{"compound": "AuIn3As2Te2", "space_group": "P-4m2", "method": "PBEsol+D4", "lowest optical phonon at the zone centre (negative if imaginary) [cm⁻¹]": 16.43}
{"compound": "SrHfO3", "space_group": "R-3c", "method": "PBEsol", "lowest optical phonon at the zone centre (negative if imaginary) [cm⁻¹]": -41.88}
{"compound": "Ba4PC", "space_group": "P2/m", "method": "PBEsol", "lowest optical phonon at the zone centre (negative if imaginary) [cm⁻¹]": 44.25}
{"compound": "GaAl6P7", "space_group": "I-4m2", "method": "PET-OMat-S (machine-learned potential)", "lowest optical phonon at the zone centre (negative if imaginary) [cm⁻¹]": 71.77, "mean lattice thermal conductivity at 300 K [W/(m K)]": 43.55, "lattice thermal conductivity across the c axis at 300 K [W/(m K)]": 52.95, "mean lattice thermal conductivity at 300 K with a single isotope of each element [W/(m K)]": 43.97}
{"compound": "MgRbSbI₆", "space_group": "P312", "system": "at 4 GPa", "method": "HSE06", "lowest optical phonon at the zone centre (negative if imaginary) [cm⁻¹]": -25.00}
{"compound": "TaBa₂O₄", "space_group": "I4/mmm", "system": "at 2 GPa", "method": "SevenNet-0 (machine-learned potential)", "lowest optical phonon at the zone centre (negative if imaginary) [cm⁻¹]": 79.35}
{"compound": "BTe", "space_group": "P3̄m1", "method": "HSE06+D3", "lowest optical phonon at the zone centre (negative if imaginary) [cm⁻¹]": 95.57}
{"compound": "RuSrBa₂O₆", "space_group": "R3̄", "method": "r2SCAN", "remark": "not the ground state", "lowest optical phonon at the zone centre (negative if imaginary) [cm⁻¹]": 40.25}
{"compound": "HfRuNiAl", "space_group": "F-43m", "method": "PBEsol", "lowest optical phonon at the zone centre (negative if imaginary) [cm⁻¹]": 182.3}
{"compound": "Ga₂HgS₂Se₂", "space_group": "C2", "method": "PBEsol", "lowest optical phonon at the zone centre (negative if imaginary) [cm⁻¹]": 48.92}
{"compound": "HfPtS3Se", "space_group": "Cm", "method": "rVV10", "remark": "doubtful: it relaxed to a cell whose proportions differ from the given one's by over 8%", "lowest optical phonon at the zone centre (negative if imaginary) [cm⁻¹]": 25.18}
{"compound": "Ni₂TiLaGe₂", "space_group": "P3̄m1", "method": "MACE-MPA-0 (machine-learned potential)", "lowest optical phonon at the zone centre (negative if imaginary) [cm⁻¹]": 95.31}
{"compound": "Be₃Ba₃AsP₂H₃", "space_group": "R3", "method": "PBEsol", "lowest optical phonon at the zone centre (negative if imaginary) [cm⁻¹]": 85.98, "mean electronic relative permittivity": 9.537, "long-wavelength refractive index (mean over directions)": 3.088, "birefringence (extraordinary less ordinary index)": -0.137}
{"compound": "ZnHgCd₂S₄", "space_group": "Amm2", "method": "r2SCAN", "lowest optical phonon at the zone centre (negative if imaginary) [cm⁻¹]": 24.41, "mean lattice thermal conductivity at 300 K [W/(m K)]": 1.982, "mean lattice thermal conductivity at 300 K with a single isotope of each element [W/(m K)]": 2.019}
{"compound": "2H-WS2", "space_group": "P63/mmc", "system": "+2.25% shear strain between [0001] and [1-100]", "method": "GFN1-xTB (tight binding)", "remark": "doubtful: it relaxed to a cell whose proportions differ from the given one's by over 8%", "lowest optical phonon at the zone centre (negative if imaginary) [cm⁻¹]": 22.30}
{"compound": "ordered Si₀.₅Ge₀.₁Sn₀.₄", "space_group": "R3m", "system": "at 4 GPa", "method": "r2SCAN", "lowest optical phonon at the zone centre (negative if imaginary) [cm⁻¹]": 38.36}